When Zn2Ga in P-3m1 is calculated with rSCAN, the average band velocity magnitude at EF is 12.74 10⁵ m/s.

When NiAs-type titanium monosulfide is calculated with vdW-DF3-opt1, the average band velocity magnitude at EF is 2.706 10⁵ m/s.

When ZrAuGe2 in P4/mmm is calculated with LDA, the average band velocity magnitude at EF is 6.240 10⁵ m/s.

When CaLuGaSi in Amm2 (lattice fixed to that of CaLaGaSi) is calculated with r2SCAN (remark: doubtful), the average band velocity magnitude at EF is 2.965 10⁵ m/s.

When ScNb2Al in P4/mmm is calculated with HSE06 (remark: doubtful), the average band velocity magnitude at EF is 3.184 10⁵ m/s.

When Ga2Zn in C2/m is calculated with r2SCAN (remark: doubtful), the average band velocity magnitude at EF is 13.96 10⁵ m/s.

When NiAs-type scandium monotelluride ([1-100] axis strained uniaxially by +2%) is calculated with HISS (remark: doubtful), the average band velocity magnitude at EF is 5.002 10⁵ m/s.

We ran BEEF-vdW on Nb2MoZn in P4/mmm ([110] axis strained uniaxially by -2.25%) (remark: doubtful) and found that its average band velocity magnitude at EF is 4.046 10⁵ m/s.

When Nb2PtNi in P4/mmm is calculated with rSCAN (remark: doubtful), the average band velocity magnitude at EF is 4.675 10⁵ m/s.

We ran LDA on Y2TeSe in R3m (+1.5% strain along the [11-20] axis, no transverse cell relaxation) (remark: doubtful) and found that its average band velocity magnitude at EF is 2.760 10⁵ m/s.

When MoGeO2 in R-3m (-3% strain along the [11-20] axis, no transverse cell relaxation) is calculated with rMS-RPBEl, the average band velocity magnitude at EF is 6.411 10⁵ m/s.

We ran r2SCAN on Cd2ScGe in P4/mmm (remark: doubtful) and found that its average band velocity magnitude at EF is 7.427 10⁵ m/s.

When SrAgLaIn in P4mm (lattice fixed to that of SrMgLaIn) is calculated with r2SCAN (remark: doubtful), the average band velocity magnitude at EF is 3.188 10⁵ m/s.

We ran r2SCAN on LaYAl2 in P4/mmm (remark: doubtful) and found that its average band velocity magnitude at EF is 4.848 10⁵ m/s.

We ran SG4 on LaCuTe in P-6m2 (remark: doubtful) and found that its average band velocity magnitude at EF is 3.387 10⁵ m/s.

We ran AM05 on TaRuNiCu in Pmmm (lattice fixed to that of TaRuPtCu) (remark: doubtful) and found that its average band velocity magnitude at EF is 3.407 10⁵ m/s.

When Cu2AgZn in P4/mmm is calculated with r²SCAN+rVV10 (remark: doubtful), the average band velocity magnitude at EF is 10.79 10⁵ m/s.

When W2CuGa in Pmmm is calculated with r2SCAN (remark: doubtful), the average band velocity magnitude at EF is 5.853 10⁵ m/s.

When AgSn2 in Fm-3m (-1.6% biaxial strain in the (111) plane) is calculated with r2SCAN (remark: doubtful), the average band velocity magnitude at EF is 10.99 10⁵ m/s and the strain energy Es is -3.103 meV atom⁻¹.

When PtZn2 in I4/mmm (lattice fixed to that of PtAu2) is calculated with HSE06 (remark: doubtful), the average band velocity magnitude at EF is 9.757 10⁵ m/s.

When AuSbAs in P3m1 is calculated with optB86b-vdW (remark: doubtful), the average band velocity magnitude at EF is 9.271 10⁵ m/s.

When ZnMg in R-3m is calculated with BEEF-vdW (remark: doubtful), the average band velocity magnitude at EF is 9.003 10⁵ m/s.

When HfCu2Zn in P4/mmm is calculated with PBEsol (remark: doubtful), the average band velocity magnitude at EF is 4.040 10⁵ m/s.

When LaIn2Al in P4/mmm is calculated with SCAN (remark: doubtful), the average band velocity magnitude at EF is 6.548 10⁵ m/s.